DFT results

[r²SCAN+D3(BJ)] KAuCl4 in P21/c, neutral Au vacancy (site 2 of 2), 24-atom cell, from the pure elements (remark: doubtful: it includes the strain energy of another functional's geometry): ΔEf = 3.19 eV
[HSE06 hybrid DFT] TiRh8 in I4/mmm, (110) surface, 17.1 Å film: theoretical bandgap energy = 0.00 eV
[WC] TaNb2Si2 in P4/mbm (remark: doubtful: it includes the strain energy of another functional's geometry): Nb3Si2–Ta3Si2 mixing energy (P4/mbm endmembers as reference) = -20.93 meV per atom
[r²SCAN+SOC] Cu2Ga2SeTe3 in C2, Pb substitutional on Ga, 1 in 8: theoretical gap between the highest occupied and lowest unoccupied levels = 0.000 eV
[DFT (PBEsol)] Hf3NbCN2(010) slab in Imm2, 11.3 Å film: surface energy = 1.69 J/m²
[vdW-DF-cx] LiTa3O8 in P21/c: electron band mass = 1.78 m_0
[DFT-LDA] Ti2GaN(11-20) slab in R3m, 5.9 Å film (remark: doubtful: it includes the strain energy of another functional's geometry): surface energy = 2.44 J/m²
[HSE06 hybrid DFT] Ta2Nb2CrN5 in I4mm (remark: not the ground state): theoretical bandgap energy = 0.00 eV